{"formula": "PtAu₃", "sg": "C2/m, No. 12", "xc": "PBEsol", "minimum distance between any two atoms [Å]": 2.826}
{"formula": "ZrTiO4", "sg": "P21", "xc": "r2SCAN", "minimum distance between any two atoms [Å]": 1.879}
{"formula": "PtPd", "sg": "C2/m", "xc": "PBE", "minimum distance between any two atoms [Å]": 2.771}
{"formula": "ordered TiSi₀.₅Ge₀.₅", "sg": "C2/m, No. 12", "xc": "r2SCAN", "minimum distance between any two atoms [Å]": 2.587}
{"formula": "BiS₂", "sg": "C2/m, No. 12", "xc": "PBEsol", "minimum distance between any two atoms [Å]": 2.058}
{"formula": "WMo₂Ni₂", "sg": "C2/m, No. 12", "xc": "PBE", "minimum distance between any two atoms [Å]": 2.597}
{"formula": "α-TiO", "sg": "C2/m", "xc": "LDA", "minimum distance between any two atoms [Å]": 1.956}
{"formula": "Sc3Ga2N5", "sg": "C2/m", "xc": "LDA", "minimum distance between any two atoms [Å]": 2.049}